First-principles data

crystal	case	theory	remark	activation energy of the reaction from the adsorbed state, from the local Arrhenius slope at 250 °C [eV]	log10 of the forward prefactor in s⁻¹ at 250 °C, with the adsorbed state as the initial state	log10(k/s⁻¹) from the adsorbed state at 250 °C	log10 of the reverse rate constant in s⁻¹ at 250 °C	log10 of the reaction probability at 250 °C
SiOCH, modeled as methylated amorphous SiO2 with 2.8 Si-CH3 and 1.4 OH per nm²	reaction O-H* + Si(nBu)(OH)3 → O-Si(nBu)(OH)2* + H2O (Si(nBu)(OH)3 = butyltrihydroxysilane), 1.45 nm² cell, gas at 10 Pa	transition-state theory on r2SCAN+rVV10	this method missed its lab check on sticking probabilities; one patch of a glass that a learned potential made; the slab may have a lower form; with estimated vibrations	1.31	12.5	-0.1	3.2	-10.2